First-principles data

According to PBEsol, HfNb2Mo3N6 in P3m1, No. 156 (under uniaxial strain of +3% in the [1-100] direction) has a density of states within about 0.4 eV of the Fermi energy of 0.389 states/eV per atom, a strain energy Es of 11.38 meV atom⁻¹ and a tension-positive uniaxial stress of 11.96 GPa. According to r2SCAN, PtBiSb in R3, No. 146 (-0.5% biaxial strain parallel to (0001)) has a density of states within about 0.4 eV of the Fermi energy of 0.235 states/eV per atom, a strain energy Es of 0.544 meV atom⁻¹ and an average in-plane normal stress (+ tensile, − compressive) of -0.766 GPa. At the WC level, cobalt pentlandite (Co9S8) (under uniaxial strain of -3% in the [001] direction) shows a density of states within about 0.4 eV of the Fermi energy of 0.414 states/eV per atom. According to PBE+D3(BJ), W3VS4Te4 in P3m1, No. 156 has a density of states within about 0.4 eV of the Fermi energy of 0.205 states/eV per atom, a spin polarisation near the Fermi level of -27.39 % and a maximum atom-resolved spin moment of 0.627 Bohr magnetons. According to LDA, MnFe2Ni9 in Cmmm, No. 65 (at p = 6 GPa) has a density of states within about 0.4 eV of the Fermi energy of 0.970 states/eV per atom, a spin polarisation near the Fermi level of -20.31 % and a maximum atom-resolved spin moment of 2.938 Bohr magnetons. According to PBE+D3(BJ), Mo3ReS8 in Pmm2, No. 25 (under uniaxial strain of +0.5% in the [001] direction) has a density of states within about 0.4 eV of the Fermi energy of 0.241 states/eV per atom, a strain energy Es of 0.236 meV atom⁻¹ and a tension-positive uniaxial stress of 0.941 GPa. According to SCAN, TiRuIr2O8 in Cmm2, No. 35 (under uniaxial strain of -1.6% in the [010] direction) has a density of states within about 0.4 eV of the Fermi energy of 0.446 states/eV per atom. At the r2SCAN level, ZrTiSiGe in Pm, No. 6 (under uniaxial strain of -0.8% in the [010] direction) shows a density of states within about 0.4 eV of the Fermi energy of 0.370 states/eV per atom. According to LDA, HfPt3Te8 in C2/m, No. 12 has a density of states within about 0.4 eV of the Fermi energy of 0.434 states/eV per atom. According to r2SCAN, ZrMn2 Laves phase has a density of states within about 0.4 eV of the Fermi energy of 0.864 states/eV per atom, a spin polarisation near the Fermi level of 16.15 % and a maximum atom-resolved spin moment of 2.273 Bohr magnetons. At the r2SCAN level, TaTe2 in Pa-3, No. 205 shows a density of states within about 0.4 eV of the Fermi energy of 1.077 states/eV per atom. At the PBE level, WPO5 in P4/nmm, No. 129 (remark: doubtful) shows a density of states within about 0.4 eV of the Fermi energy of 0.376 states/eV per atom. According to PBE+D3(BJ), SiSe2 in Pa-3 has a density of states within about 0.4 eV of the Fermi energy of 0.402 states/eV per atom and a total energy with respect to the Ibam structure of 330.6 meV atom⁻¹. According to r2SCAN, TaW3S4Se4 in P3m1 (-1.5% uniaxial strain along [1-100]) has a density of states within about 0.4 eV of the Fermi energy of 0.186 states/eV per atom. At the LDA level, BaHfNi4Al6 in P6/mmm, No. 191 shows a density of states within about 0.4 eV of the Fermi energy of 0.586 states/eV per atom. According to PW91, ScTaSn2 in Pmn2_1, No. 31 has a density of states within about 0.4 eV of the Fermi energy of 0.523 states/eV per atom. At the PBE level, TaNbCo3Ga in P-6m2, No. 187 (under uniaxial strain of -1.6% in the [0001] direction) shows a density of states within about 0.4 eV of the Fermi energy of 1.252 states/eV per atom, a strain energy Es of 3.039 meV atom⁻¹ and a tension-positive uniaxial stress of -4.546 GPa. According to PBE+D3(BJ), VSeS in P-6m2 (on the lattice of WSeS) has a density of states within about 0.4 eV of the Fermi energy of 0.478 states/eV per atom, a spin polarisation near the Fermi level of -12.01 % and a maximum atom-resolved spin moment of 0.724 Bohr magnetons. At the PBE level, VNb5C6 in R32, No. 155 (at p = 3 GPa) shows a density of states within about 0.4 eV of the Fermi energy of 0.773 states/eV per atom. According to r2SCAN, Hf2Ti5N7 in C2/m, No. 12 (ordering with C2/m symmetry, 43% of pairs unlike) has a density of states within about 0.4 eV of the Fermi energy of 0.375 states/eV per atom and a relative energy vs. the C2/m ordering with 52% heteroatomic pairs of -7.271 meV atom⁻¹. At the rev-vdW-DF2 level, MgCuO2 in Cm, No. 8 shows a density of states within about 0.4 eV of the Fermi energy of 0.418 states/eV per atom, a spin polarisation near the Fermi level of -54.47 % and a maximum atom-resolved spin moment of 0.580 Bohr magnetons. At the PBE+D3(BJ) level, W3TiS6Se2 in Imm2 shows a density of states within about 0.4 eV of the Fermi energy of 0.305 states/eV per atom. According to LDA, SbB5N6 in P-6m2, No. 187 (using the AlB5N6 cell parameters) has a density of states within about 0.4 eV of the Fermi energy of 0.086 states/eV per atom. According to LDA, Cu2STe in Cm (on the lattice of Mn2STe) has a density of states within about 0.4 eV of the Fermi energy of 0.766 states/eV per atom.